DFT results

Formula & Space group & Theory & Formation energy [eV/atom] \\
\hline
tetragonal LiHf3N4 & I4/mmm, tetragonal & r2SCAN & -1.8 \\
monoclinic BiSbTe3 & P2/m, monoclinic & HSE06+D3 & -0.2 \\
orthorhombic BaPd2In3 & Cmcm, orthorhombic & r2SCAN & -0.6 \\
orthorhombic barium magnesium fluoride & Cmc2_1, orthorhombic & HSEsol & -3.9 \\